Relaxed structures from a DFT study of interstitial N at the C core of the basal 30° Shockley partial in SiC (P63mc)

They can include metastable forms and reference structures, such as a clean host or a free molecule. Learned potentials proposed many of the starting structures, and made any amorphous part.

The defect in the dipole's cell (C448NSi448, charge +1), relaxed in r2SCAN:
897
Lattice="19.1785 -20.1684 -0.681 18.2296 20.1684 0.7312 0 0 12.3107" pbc="T T T"
C 15.361 -0.331 0.041
C 19.053 -2.834 0.14
Si 20.82 -2.199 0.119
C 9.987 -0.45 0.055
C 17.269 -17.957 0.197
Si 20.833 -17.331 0.205
C 20.898 -5.354 0.232
Si 19.108 -4.729 0.215
C 13.723 -2.851 0.237
C 24.434 -2.8 0.177
Si 15.482 -2.219 0.162
Si 26.209 -2.137 0.192
C 15.552 -15.433 0.285
C 20.889 -15.443 0.255
Si 19.112 -14.808 0.262
C 19.142 -12.914 0.289
C 24.5 -12.927 0.319
Si 15.585 -12.286 0.32
Si 20.926 -12.29 0.291
C 15.592 -10.4 0.317
C 20.934 -10.399 0.299
Si 17.37 -9.771 0.296
Si 22.715 -9.763 0.322
C 12.035 -7.884 0.344
C 17.361 -7.877 0.274
C 22.708 -7.862 0.313
Si 15.582 -7.257 0.287
Si 20.92 -7.244 0.277
C 15.558 -5.37 0.253
Si 13.779 -4.747 0.29
Si 24.475 -4.696 0.272
C 13.806 -12.901 0.36
C 10.259 -10.385 0.421
C 26.289 -10.406 0.385
Si 12.038 -9.77 0.367
Si 10.26 -7.275 0.404
Si 26.286 -7.212 0.391
C 10.256 -5.39 0.404
C 26.282 -5.3 0.356
Si 10.198 -2.334 0.387
Si 28.071 -9.768 0.452
C 28.067 -7.857 0.477
Si 8.477 -4.807 0.524
Si 29.895 -4.699 0.544
C 31.673 -5.352 0.599
C 8.467 -2.935 0.604
C 29.94 -2.802 0.604
C 3.216 -2.845 0.685
Si 4.985 -2.219 0.687
Si 31.752 -2.192 0.693
C 5.069 -0.325 0.792
C 31.879 -0.297 0.84
Si 3.315 0.313 0.803
Si 35.417 0.321 0.846
Si 30.141 0.345 0.911
C 3.429 2.202 0.888
Si 8.555 0.29 1.036
C 30.202 2.244 1.025
Si 7.029 2.807 0.977
Si 33.738 2.846 0.964
C 7.083 4.691 1.012
Si 5.298 5.343 0.976
Si 7.111 7.86 1.045
C 8.822 2.139 1.064
Si 28.48 2.973 1.139
Si 10.695 5.293 1.131
Si 32.017 5.376 1.067
C 10.688 7.206 1.127
C 28.491 4.83 1.16
Si 26.711 5.423 1.236
C 26.71 7.302 1.228
Si 12.473 7.851 1.204
Si 28.489 7.907 1.168
C 12.464 9.75 1.215
Si 24.928 10.402 1.225
C 24.931 12.288 1.221
Si 12.472 12.922 1.249
C 25 2.254 1.31
Si 12.516 2.777 1.343
C 12.492 4.674 1.251
C 17.866 4.725 1.348
C 23.184 4.755 1.316
Si 16.079 5.348 1.317
Si 21.407 5.374 1.335
C 16.053 7.244 1.278
C 21.386 7.266 1.305
Si 17.829 7.875 1.3
Si 23.155 7.898 1.281
C 17.818 9.765 1.292
C 23.151 9.78 1.265
Si 14.249 10.388 1.261
Si 19.597 10.398 1.293
C 14.253 12.289 1.284
C 19.603 12.293 1.304
Si 17.826 12.914 1.312
Si 23.157 12.906 1.274
C 17.852 14.804 1.347
C 23.173 14.794 1.312
Si 16.079 15.438 1.344
Si 21.405 15.43 1.349
Si 25.075 0.354 1.43
C 14.329 2.186 1.404
C 19.705 2.216 1.416
Si 17.918 2.836 1.411
Si 23.225 2.866 1.364
C 16.131 17.333 1.407
Si 17.918 17.964 1.428
C 18.05 -0.323 1.545
C 23.344 -0.297 1.516
Si 19.804 0.32 1.515
C 18 19.859 1.509
C 12.611 -0.357 1.624
Si 14.425 0.295 1.557
C 19.93 -17.958 1.73
Si 18.163 -17.327 1.745
C 16.389 -2.846 1.7
C 21.733 -2.823 1.681
Si 18.149 -2.211 1.662
Si 23.503 -2.181 1.679
C 18.215 -15.438 1.796
Si 16.445 -14.804 1.823
Si 21.787 -14.811 1.805
C 21.818 -12.915 1.831
Si 18.252 -12.289 1.832
C 18.261 -10.401 1.834
Si 20.04 -9.768 1.834
C 14.696 -7.879 1.835
C 20.032 -7.872 1.817
Si 18.249 -7.253 1.806
C 12.896 -5.378 1.849
C 18.226 -5.364 1.765
C 23.583 -5.335 1.813
Si 16.443 -4.739 1.772
Si 21.785 -4.718 1.765
C 27.207 -2.721 1.812
Si 12.821 -2.234 1.776
C 16.471 -12.911 1.851
Si 12.925 -12.274 1.909
Si 23.605 -12.292 1.854
C 12.929 -10.395 1.898
C 23.611 -10.397 1.869
Si 14.704 -9.771 1.859
Si 25.394 -9.76 1.914
C 25.389 -7.849 1.919
Si 12.917 -7.267 1.871
Si 23.599 -7.231 1.857
Si 11.119 -4.766 1.939
Si 27.192 -4.654 1.901
C 11.064 -2.841 1.949
Si 9.367 -9.771 1.968
C 9.365 -7.89 1.95
Si 7.588 -7.283 2.027
Si 28.966 -7.224 2.034
C 7.592 -5.408 2.062
C 28.976 -5.319 2.051
Si 5.831 -4.757 2.123
Si 29.051 -2.159 2.143
Si 32.58 -4.723 2.162
C 5.857 -2.86 2.198
C 32.631 -2.825 2.231
Si 7.628 -2.268 2.198
Si 2.34 -2.209 2.236
Si 34.429 -2.201 2.273
C 2.414 -0.313 2.319
Si 0.659 0.32 2.331
Si 27.635 0.551 2.345
C 34.519 -0.306 2.373
Si 5.958 0.297 2.368
Si 32.76 0.33 2.406
C 7.71 -0.38 2.462
C 29.273 -0.293 2.455
C 6.105 2.182 2.478
C 32.844 2.22 2.498
Si 4.327 2.829 2.452
C 4.389 4.717 2.499
Si 31.091 2.862 2.566
C 9.79 4.654 2.645
C 31.125 4.752 2.612
Si 7.998 5.316 2.575
C 8.007 7.223 2.591
C 27.62 2.371 2.702
Si 9.779 2.749 2.667
Si 29.37 5.42 2.691
C 29.377 7.299 2.699
Si 9.793 7.85 2.657
C 9.788 9.754 2.681
Si 11.57 10.392 2.745
Si 25.853 2.919 2.82
C 25.828 4.794 2.793
Si 13.397 5.327 2.791
Si 24.056 5.398 2.84
C 13.375 7.228 2.756
C 18.722 7.255 2.844
C 24.044 7.285 2.818
Si 15.156 7.865 2.806
Si 20.495 7.884 2.842
Si 25.819 7.906 2.774
C 15.144 9.757 2.805
C 20.487 9.771 2.829
C 25.817 9.783 2.756
Si 16.926 10.393 2.829
Si 22.262 10.402 2.81
C 11.57 12.299 2.773
C 16.932 12.29 2.846
C 22.268 12.292 2.815
Si 15.152 12.915 2.833
Si 20.494 12.913 2.845
C 11.599 2.135 2.888
C 22.358 2.231 2.921
Si 15.241 2.822 2.93
Si 20.58 2.848 2.94
C 15.191 4.711 2.855
C 20.529 4.737 2.884
Si 18.748 5.361 2.88
C 15.178 14.807 2.867
C 20.515 14.801 2.881
Si 18.746 15.435 2.897
C 26.054 -0.246 2.984
Si 22.448 0.336 3.033
C 17.037 2.205 2.958
C 18.792 17.329 2.958
C 15.394 -0.336 3.085
C 20.701 -0.312 3.072
Si 17.147 0.31 3.058
C 19.053 -2.835 3.215
Si 15.495 -2.224 3.226
Si 20.818 -2.199 3.196
C 17.268 -17.956 3.274
Si 20.826 -17.329 3.284
C 20.885 -15.44 3.334
Si 19.11 -14.807 3.34
C 15.567 -5.377 3.327
C 20.898 -5.354 3.31
Si 19.109 -4.73 3.292
Si 24.48 -4.69 3.349
C 13.745 -2.869 3.295
C 24.449 -2.788 3.253
Si 26.237 -2.117 3.275
Si 11.775 0.251 3.259
C 15.553 -15.433 3.362
C 13.807 -12.902 3.437
C 19.141 -12.912 3.367
C 24.499 -12.923 3.396
Si 15.586 -12.288 3.397
Si 20.924 -12.288 3.37
C 15.594 -10.403 3.393
C 20.933 -10.398 3.378
Si 12.039 -9.776 3.444
Si 17.371 -9.773 3.373
Si 22.715 -9.763 3.401
C 12.035 -7.894 3.421
C 17.365 -7.88 3.351
C 22.707 -7.863 3.392
Si 15.587 -7.263 3.364
Si 20.92 -7.245 3.355
C 26.283 -5.3 3.432
Si 13.79 -4.761 3.363
C 10.257 -10.387 3.499
C 26.289 -10.404 3.464
Si 28.072 -9.767 3.529
Si 10.255 -7.293 3.478
Si 26.286 -7.211 3.467
C 10.249 -5.422 3.483
C 28.068 -7.856 3.554
Si 8.478 -4.803 3.6
Si 29.893 -4.7 3.626
Si 10.223 -2.32 3.601
C 31.672 -5.351 3.677
C 8.473 -2.931 3.686
C 29.936 -2.803 3.694
C 3.21 -2.846 3.76
Si 4.98 -2.222 3.758
Si 31.747 -2.187 3.777
C 5.04 -0.327 3.86
C 31.86 -0.293 3.936
Si 3.299 0.315 3.873
Si 35.418 0.322 3.924
Si 8.575 0.267 3.979
Si 30.101 0.353 4.006
C 3.417 2.205 3.969
Si 33.737 2.847 4.041
C 8.808 2.144 4.13
C 30.205 2.242 4.109
Si 7.027 2.81 4.053
C 7.08 4.697 4.09
Si 5.295 5.347 4.054
Si 32.018 5.376 4.144
Si 7.111 7.863 4.124
C 10.21 -0.51 4.167
Si 28.474 2.929 4.226
C 28.486 4.805 4.241
Si 10.705 5.305 4.206
C 10.693 7.214 4.205
Si 28.488 7.907 4.246
C 12.506 4.688 4.323
Si 26.713 5.417 4.315
C 26.71 7.298 4.306
Si 12.476 7.855 4.281
C 12.466 9.753 4.293
C 23.15 9.777 4.343
Si 14.25 10.39 4.339
Si 24.926 10.398 4.305
C 24.928 12.28 4.304
Si 12.472 12.923 4.327
C 24.999 2.263 4.384
Si 12.547 2.797 4.409
Si 23.225 2.867 4.439
C 17.867 4.725 4.425
C 23.183 4.755 4.393
Si 16.081 5.349 4.393
Si 21.406 5.373 4.412
C 16.053 7.245 4.355
C 21.384 7.266 4.383
Si 17.83 7.876 4.377
Si 23.154 7.896 4.359
C 17.819 9.765 4.369
Si 19.597 10.398 4.371
C 14.254 12.29 4.362
C 19.603 12.292 4.382
Si 17.826 12.914 4.39
Si 23.157 12.906 4.352
C 17.852 14.804 4.425
C 23.171 14.791 4.389
Si 16.079 15.437 4.422
Si 21.404 15.429 4.426
Si 25.113 0.371 4.491
C 14.364 2.19 4.475
C 19.709 2.216 4.493
Si 17.923 2.836 4.487
C 16.13 17.333 4.485
Si 17.917 17.964 4.507
C 18.053 -0.321 4.62
C 23.363 -0.288 4.577
Si 14.547 0.295 4.621
Si 19.805 0.32 4.592
C 17.998 19.859 4.589
Si 18.153 -2.21 4.738
C 12.854 -0.373 4.688
C 19.928 -17.959 4.81
Si 18.162 -17.328 4.824
C 18.228 -5.366 4.843
Si 16.446 -4.741 4.849
Si 21.786 -4.716 4.841
C 16.395 -2.847 4.775
C 21.735 -2.82 4.756
Si 12.885 -2.268 4.844
Si 23.507 -2.173 4.752
C 18.214 -15.439 4.875
Si 16.444 -14.804 4.902
Si 21.786 -14.809 4.883
C 16.471 -12.912 4.929
C 21.818 -12.914 4.908
Si 18.252 -12.29 4.911
Si 23.606 -12.293 4.933
C 18.261 -10.402 4.913
C 23.611 -10.397 4.948
Si 14.71 -9.78 4.937
Si 20.04 -9.768 4.913
C 14.71 -7.896 4.913
C 20.033 -7.873 4.896
Si 12.935 -7.293 4.947
Si 18.251 -7.254 4.884
Si 23.599 -7.23 4.934
C 12.934 -5.425 4.923
C 23.584 -5.335 4.887
C 27.198 -2.731 4.893
Si 12.925 -12.275 4.986
C 12.931 -10.397 4.977
Si 9.366 -9.775 5.047
Si 25.395 -9.759 4.993
C 9.364 -7.896 5.032
C 25.39 -7.848 4.996
Si 11.163 -4.846 5.003
Si 27.189 -4.658 4.98
C 11.178 -3.016 4.997
Si 7.588 -7.283 5.105
Si 28.966 -7.226 5.112
C 7.59 -5.408 5.138
C 28.973 -5.322 5.13
Si 5.828 -4.759 5.198
Si 32.582 -4.724 5.239
Si 7.602 -2.256 5.24
Si 29.022 -2.147 5.222
C 5.842 -2.87 5.271
C 32.636 -2.828 5.307
Si 2.341 -2.209 5.315
Si 34.431 -2.201 5.35
C 7.602 -0.365 5.393
C 2.418 -0.313 5.402
C 34.526 -0.306 5.449
Si 0.66 0.319 5.412
Si 5.915 0.303 5.422
C 29.162 -0.262 5.516
Si 32.772 0.331 5.475
Si 4.325 2.834 5.529
C 6.096 2.187 5.552
C 32.848 2.222 5.575
Si 31.096 2.865 5.64
C 4.387 4.721 5.576
Si 8.006 5.313 5.647
Si 9.813 2.745 5.704
C 9.803 4.654 5.713
C 31.127 4.753 5.689
C 8.011 7.222 5.668
Si 9.795 7.853 5.734
C 27.591 2.374 5.775
Si 29.372 5.422 5.76
C 13.377 7.231 5.835
C 29.378 7.299 5.774
C 9.788 9.756 5.758
C 25.816 9.78 5.835
Si 11.571 10.393 5.823
C 10.265 -0.522 5.909
C 11.653 2.151 5.937
Si 25.838 2.93 5.895
C 15.197 4.715 5.934
C 25.822 4.8 5.873
Si 13.403 5.331 5.869
Si 24.052 5.401 5.917
C 18.722 7.255 5.923
C 24.042 7.286 5.895
Si 15.157 7.866 5.884
Si 20.495 7.884 5.92
Si 25.818 7.904 5.851
C 15.145 9.758 5.883
C 20.487 9.771 5.908
Si 16.926 10.394 5.907
Si 22.262 10.401 5.888
C 11.57 12.299 5.851
C 16.932 12.29 5.923
C 22.268 12.292 5.894
Si 15.153 12.914 5.911
Si 20.494 12.913 5.923
C 15.179 14.806 5.944
C 25.948 -0.284 6.041
C 17.049 2.207 6.037
C 22.362 2.231 5.999
Si 15.254 2.827 6.006
Si 20.581 2.847 6.019
C 20.529 4.736 5.963
Si 18.748 5.361 5.958
C 20.516 14.801 5.959
Si 18.746 15.435 5.975
C 18.792 17.33 6.037
Si 11.905 0.26 6.149
Si 17.173 0.312 6.15
Si 22.459 0.336 6.104
Si 27.59 0.555 6.138
C 15.439 -0.334 6.181
C 20.708 -0.31 6.151
C 19.054 -2.833 6.294
C 24.432 -2.8 6.332
Si 15.516 -2.223 6.309
Si 20.82 -2.199 6.274
Si 26.209 -2.136 6.347
C 17.268 -17.956 6.354
Si 20.83 -17.33 6.363
C 15.552 -15.433 6.442
C 20.887 -15.442 6.411
Si 19.111 -14.808 6.419
C 19.142 -12.913 6.446
Si 20.926 -12.29 6.448
C 17.368 -7.882 6.43
Si 15.591 -7.266 6.441
Si 20.921 -7.245 6.433
C 15.576 -5.381 6.407
C 20.899 -5.354 6.388
Si 13.801 -4.769 6.438
Si 19.109 -4.729 6.37
Si 24.474 -4.696 6.428
C 13.773 -2.879 6.379
C 13.806 -12.902 6.516
C 24.504 -12.93 6.473
Si 15.586 -12.289 6.477
C 15.595 -10.405 6.474
C 20.934 -10.399 6.456
C 26.29 -10.406 6.542
Si 12.04 -9.778 6.523
Si 17.372 -9.774 6.452
Si 22.715 -9.764 6.479
C 12.038 -7.896 6.5
C 22.708 -7.863 6.47
Si 26.286 -7.212 6.546
C 26.281 -5.3 6.511
Si 10.275 -2.333 6.478
C 10.258 -10.388 6.579
Si 28.072 -9.768 6.608
C 28.067 -7.857 6.633
Si 10.256 -7.296 6.56
C 10.255 -5.43 6.558
Si 8.49 -4.79 6.659
Si 29.895 -4.699 6.699
C 8.503 -2.909 6.719
C 31.673 -5.351 6.754
C 3.214 -2.846 6.839
C 29.94 -2.802 6.759
Si 4.986 -2.22 6.829
Si 31.752 -2.191 6.848
Si 8.687 0.233 6.782
C 5.055 -0.328 6.946
C 31.879 -0.297 6.996
Si 3.311 0.314 6.958
Si 35.416 0.322 7.004
C 3.421 2.203 7.048
Si 30.141 0.345 7.066
Si 7.054 2.785 7.111
Si 33.737 2.846 7.12
Si 5.305 5.337 7.128
C 8.865 2.109 7.167
C 30.202 2.244 7.18
C 7.096 4.68 7.162
Si 32.017 5.375 7.223
Si 7.113 7.86 7.201
Si 28.48 2.973 7.295
C 28.491 4.829 7.315
Si 10.712 5.308 7.276
C 10.694 7.216 7.282
Si 28.488 7.905 7.324
C 12.509 4.688 7.401
Si 26.71 5.422 7.392
C 16.053 7.245 7.435
C 26.709 7.3 7.384
Si 12.477 7.856 7.36
Si 23.155 7.897 7.437
C 12.467 9.754 7.371
C 17.819 9.765 7.447
C 23.15 9.778 7.422
Si 14.25 10.39 7.417
Si 19.597 10.398 7.449
Si 24.927 10.4 7.384
C 14.254 12.29 7.439
C 24.93 12.285 7.384
Si 12.473 12.923 7.405
Si 23.158 12.907 7.431
C 14.369 2.192 7.548
C 24.999 2.254 7.466
Si 12.558 2.797 7.473
Si 23.224 2.866 7.52
C 17.867 4.726 7.505
C 23.183 4.754 7.472
Si 16.081 5.35 7.474
Si 21.405 5.373 7.491
C 21.385 7.265 7.461
Si 17.829 7.876 7.456
C 19.603 12.292 7.46
Si 17.826 12.914 7.468
C 17.851 14.804 7.503
C 23.173 14.792 7.468
Si 16.079 15.438 7.5
Si 21.406 15.429 7.504
Si 25.074 0.353 7.586
C 19.709 2.216 7.573
Si 17.923 2.837 7.569
C 16.13 17.333 7.564
Si 17.917 17.963 7.586
C 12.806 -0.363 7.716
C 18.06 -0.32 7.711
C 23.342 -0.297 7.672
Si 14.531 0.298 7.684
Si 19.81 0.321 7.677
C 17.998 19.859 7.67
C 21.731 -2.822 7.838
Si 18.156 -2.209 7.822
Si 23.502 -2.181 7.836
C 19.931 -17.96 7.888
Si 18.164 -17.328 7.902
C 18.229 -5.365 7.922
Si 16.448 -4.74 7.929
Si 21.784 -4.718 7.921
C 16.398 -2.845 7.863
Si 12.879 -2.252 7.898
C 18.216 -15.44 7.952
Si 16.446 -14.805 7.98
Si 21.793 -14.815 7.959
C 16.472 -12.912 8.008
C 21.821 -12.918 7.986
Si 18.253 -12.29 7.989
Si 23.609 -12.298 8.01
C 18.262 -10.402 7.992
C 23.612 -10.401 8.025
Si 14.707 -9.775 8.015
Si 20.04 -9.769 7.991
C 14.704 -7.887 7.99
C 20.033 -7.873 7.974
Si 12.927 -7.278 8.024
Si 18.251 -7.254 7.963
Si 23.599 -7.231 8.013
C 12.92 -5.399 7.999
C 23.583 -5.335 7.969
C 11.139 -2.915 8.027
C 27.207 -2.721 7.968
Si 12.925 -12.274 8.066
C 12.93 -10.395 8.056
Si 9.366 -9.771 8.127
Si 25.395 -9.761 8.07
C 9.365 -7.891 8.113
C 25.389 -7.85 8.074
Si 11.149 -4.794 8.06
Si 27.191 -4.654 8.057
Si 7.593 -7.271 8.181
Si 28.966 -7.224 8.19
C 7.603 -5.386 8.212
C 28.976 -5.319 8.206
Si 5.837 -4.751 8.27
Si 32.58 -4.723 8.318
C 5.873 -2.856 8.339
Si 7.649 -2.251 8.281
Si 29.051 -2.159 8.299
C 32.631 -2.826 8.387
Si 2.344 -2.209 8.39
Si 34.428 -2.201 8.429
C 7.772 -0.363 8.365
C 2.423 -0.314 8.48
C 34.518 -0.306 8.53
Si 0.664 0.319 8.491
Si 6.01 0.294 8.466
Si 27.635 0.551 8.5
C 29.273 -0.293 8.61
Si 32.759 0.33 8.562
C 6.128 2.172 8.617
Si 4.344 2.822 8.6
C 32.844 2.22 8.654
Si 31.091 2.862 8.721
C 4.398 4.71 8.652
Si 8.007 5.306 8.722
C 8.011 7.215 8.745
Si 9.833 2.763 8.751
C 9.807 4.658 8.783
C 31.125 4.752 8.768
Si 29.37 5.42 8.847
Si 9.795 7.848 8.812
C 9.788 9.752 8.837
C 27.62 2.37 8.858
C 25.828 4.793 8.949
Si 13.398 5.329 8.95
C 13.375 7.229 8.915
C 29.377 7.299 8.855
Si 25.819 7.905 8.93
C 25.817 9.781 8.913
Si 11.571 10.392 8.901
C 11.57 12.298 8.928
C 11.648 2.137 9.002
Si 25.852 2.919 8.976
C 15.192 4.713 9.015
C 20.528 4.737 9.042
Si 18.747 5.361 9.038
Si 24.055 5.398 8.995
C 18.722 7.255 9.001
C 24.044 7.284 8.973
Si 15.156 7.865 8.963
Si 20.495 7.884 8.998
C 15.144 9.758 8.961
C 20.486 9.771 8.985
Si 16.926 10.393 8.984
Si 22.262 10.402 8.966
C 16.931 12.29 9.001
C 22.267 12.292 8.971
Si 15.152 12.914 8.989
Si 20.493 12.913 9
C 15.177 14.807 9.023
C 20.516 14.802 9.037
C 26.054 -0.246 9.14
C 17.04 2.206 9.118
C 22.357 2.231 9.079
Si 15.245 2.825 9.088
Si 20.579 2.848 9.099
Si 18.746 15.435 9.052
C 18.794 17.33 9.114
N 10.393 -0.535 9.172
C 20.7 -0.311 9.236
Si 11.907 0.255 9.194
Si 17.152 0.311 9.23
Si 22.448 0.336 9.193
C 15.4 -0.331 9.264
C 17.269 -17.957 9.431
Si 20.836 -17.334 9.438
C 19.052 -2.833 9.378
C 24.449 -2.787 9.409
Si 15.498 -2.22 9.389
Si 20.817 -2.199 9.356
Si 26.237 -2.117 9.431
C 15.553 -15.433 9.518
C 20.891 -15.445 9.488
Si 19.114 -14.81 9.495
C 19.143 -12.915 9.523
Si 20.927 -12.291 9.525
C 20.934 -10.4 9.534
Si 17.371 -9.772 9.529
C 17.364 -7.879 9.508
C 22.707 -7.864 9.547
Si 15.586 -7.26 9.519
Si 20.92 -7.245 9.511
C 15.566 -5.374 9.485
C 20.898 -5.354 9.467
Si 13.79 -4.755 9.517
Si 19.108 -4.729 9.45
Si 24.48 -4.69 9.505
C 13.745 -2.861 9.458
C 13.807 -12.902 9.594
C 24.507 -12.936 9.551
Si 15.586 -12.287 9.554
C 15.594 -10.402 9.551
C 26.29 -10.408 9.619
Si 12.038 -9.77 9.601
Si 22.715 -9.765 9.556
C 12.035 -7.884 9.577
Si 10.258 -7.275 9.634
Si 26.286 -7.212 9.623
C 10.258 -5.391 9.629
C 26.283 -5.301 9.587
Si 10.289 -2.272 9.556
Si 8.96 0.273 9.642
C 10.258 -10.384 9.656
Si 28.072 -9.769 9.685
C 28.068 -7.858 9.71
Si 8.494 -4.765 9.738
C 31.672 -5.352 9.832
Si 29.893 -4.7 9.782
C 8.507 -2.846 9.812
C 29.935 -2.804 9.849
C 3.223 -2.842 9.912
Si 4.998 -2.221 9.892
Si 31.747 -2.187 9.933
C 5.108 -0.329 9.996
Si 3.334 0.311 10.022
C 31.859 -0.293 10.092
Si 35.419 0.321 10.08
C 3.435 2.198 10.121
Si 30.101 0.353 10.161
C 8.889 2.102 10.212
Si 7.067 2.761 10.178
Si 33.738 2.847 10.196
C 7.103 4.663 10.24
Si 5.31 5.329 10.205
C 30.204 2.241 10.264
Si 32.018 5.376 10.3
Si 7.114 7.858 10.278
Si 28.474 2.929 10.381
C 28.487 4.805 10.397
Si 10.701 5.295 10.364
C 10.69 7.206 10.363
Si 12.474 7.851 10.439
Si 28.488 7.91 10.402
C 12.465 9.75 10.449
C 24.999 2.263 10.54
C 12.498 4.68 10.48
C 23.183 4.756 10.549
Si 26.713 5.417 10.47
C 16.052 7.244 10.513
C 21.385 7.267 10.539
C 26.711 7.298 10.462
Si 17.829 7.875 10.534
Si 23.155 7.898 10.514
C 17.818 9.764 10.525
C 23.151 9.78 10.498
Si 14.249 10.388 10.494
Si 19.596 10.398 10.526
Si 24.928 10.402 10.459
C 14.253 12.289 10.517
C 19.603 12.292 10.538
C 24.931 12.288 10.457
Si 12.472 12.922 10.483
Si 17.826 12.914 10.546
Si 23.157 12.907 10.505
C 23.175 14.795 10.539
Si 25.114 0.371 10.647
C 14.347 2.19 10.632
Si 12.535 2.789 10.559
Si 17.916 2.836 10.649
Si 23.226 2.867 10.595
C 17.864 4.725 10.584
Si 16.077 5.348 10.553
Si 21.406 5.374 10.569
C 17.852 14.804 10.581
Si 16.079 15.437 10.577
Si 21.407 15.431 10.579
C 16.132 17.333 10.64
C 23.364 -0.288 10.733
C 19.704 2.216 10.652
Si 17.919 17.963 10.662
C 18.001 19.858 10.745
C 12.738 -0.352 10.815
C 18.04 -0.32 10.793
Si 14.486 0.298 10.78
Si 19.798 0.32 10.757
C 16.383 -2.841 10.943
C 21.736 -2.82 10.913
Si 18.146 -2.209 10.901
Si 23.508 -2.174 10.908
C 19.934 -17.961 10.963
Si 18.165 -17.329 10.978
C 18.216 -15.44 11.029
Si 21.792 -14.816 11.036
Si 18.248 -7.252 11.04
C 18.223 -5.363 11
C 23.584 -5.336 11.043
Si 16.439 -4.737 11.009
Si 21.787 -4.717 10.997
C 27.198 -2.731 11.048
Si 12.857 -2.237 10.994
Si 16.446 -14.805 11.057
C 16.472 -12.911 11.085
C 21.821 -12.919 11.063
Si 12.925 -12.272 11.142
Si 18.253 -12.289 11.066
Si 23.608 -12.296 11.086
C 12.929 -10.392 11.133
C 18.261 -10.401 11.068
C 23.612 -10.4 11.101
Si 14.706 -9.771 11.092
Si 20.04 -9.768 11.068
Si 25.395 -9.761 11.147
C 14.699 -7.881 11.068
C 20.031 -7.872 11.051
Si 12.923 -7.268 11.103
Si 23.599 -7.231 11.089
C 12.909 -5.384 11.079
Si 11.14 -4.772 11.148
Si 27.189 -4.658 11.135
C 11.108 -2.878 11.131
Si 9.368 -9.765 11.203
C 9.368 -7.879 11.187
C 25.39 -7.849 11.151
Si 7.591 -7.272 11.253
Si 28.965 -7.226 11.267
C 7.598 -5.384 11.283
C 28.973 -5.323 11.285
Si 5.824 -4.767 11.35
C 8.929 -0.324 11.336
Si 32.582 -4.724 11.395
C 5.836 -2.866 11.423
Si 7.6 -2.351 11.424
Si 29.022 -2.148 11.378
C 32.636 -2.828 11.462
Si 2.35 -2.209 11.467
Si 34.431 -2.201 11.505
C 2.438 -0.314 11.549
C 34.526 -0.306 11.604
Si 0.671 0.318 11.563
Si 5.944 0.294 11.573
Si 32.771 0.331 11.63
C 29.162 -0.262 11.671
C 6.137 2.171 11.7
C 32.848 2.221 11.731
Si 4.342 2.823 11.679
C 4.398 4.71 11.73
Si 31.095 2.865 11.795
C 31.127 4.753 11.845
Si 8.001 5.304 11.803
C 8.008 7.214 11.823
C 7.624 -0.406 11.87
C 27.592 2.374 11.931
Si 9.796 2.72 11.871
C 9.788 4.632 11.871
Si 29.372 5.423 11.916
C 29.378 7.301 11.929
Si 9.792 7.847 11.891
C 9.787 9.752 11.914
C 25.823 4.801 12.028
Si 13.392 5.322 12.03
C 13.373 7.224 11.992
Si 15.154 7.863 12.04
Si 25.82 7.907 12.006
C 15.143 9.756 12.039
C 25.819 9.785 11.989
Si 11.57 10.391 11.979
Si 22.263 10.403 12.043
C 11.569 12.298 12.006
C 22.269 12.294 12.048
C 11.611 2.143 12.096
Si 25.838 2.93 12.05
C 15.187 4.709 12.094
C 20.53 4.737 12.118
Si 18.748 5.361 12.114
Si 24.053 5.402 12.073
C 18.723 7.255 12.078
C 24.044 7.288 12.051
Si 20.495 7.885 12.075
C 20.487 9.771 12.063
Si 16.925 10.393 12.062
C 16.931 12.289 12.079
Si 15.152 12.914 12.066
Si 20.494 12.914 12.077
C 15.178 14.806 12.1
C 20.518 14.803 12.113
Si 18.747 15.436 12.129
C 25.949 -0.284 12.196
C 17.028 2.205 12.197
C 22.361 2.231 12.155
Si 15.231 2.82 12.17
Si 20.58 2.848 12.175
C 18.798 17.331 12.191
C 20.708 -0.311 12.306
Si 11.759 0.258 12.292
Si 17.129 0.31 12.313
Si 22.459 0.336 12.259
Si 27.59 0.555 12.294
